Within r²SCAN, Rb2Tl3AgO2S (space group Pmm2) is found to have a mean Tl–neighbor distance (2 nearest neighbors) of 2.653 Å.